Computed values

When an atomically thin sheet of tungsten disulphide (under an in-plane biaxial strain of +1.5%) is calculated with GGA-PBE, the energy relative to the unstrained cell is 7.377 meV/atom and the mean in-plane stress, positive in tension is 2.619 N/m.
We ran GFN1-xTB (tight binding) on Mo2SSe3 [P-3m1] (+0.8% biaxial strain in the (0001) plane) (remark: doubtful: it relaxed to a cell whose proportions differ from the given one's by over 8%) and found that its energy relative to the unstrained cell is 1.276 meV/atom and its mean in-plane stress, positive in tension is 1.284 GPa.